Simulation summary

We ran PBEsol on HSE06 geometries on Ga on Sn's site next to Nb on Sn's site in rutile SnO2 (P42/mnm) (charge +1, spin 1/2, about Cs symmetry, nucleus: Sn with 6 O at 2.05 to 2.09 Å, 4.85 Å from the atom with the most spin, mean of 2 alike) (remark: the isotropic part lacks core polarization) and found that its isotropic ¹¹⁹Sn hyperfine coupling a is 21.5 MHz and its axial ¹¹⁹Sn hyperfine coupling b (A∥ = a + 2b) is -0.17 MHz.